| Crystal | Space group | Method | max. Γ phonon freq. (computed cell) [cm⁻¹] |
|---|---|---|---|
| Zr3TiO8 | Immm | DFT-PBEsol | 779.0 |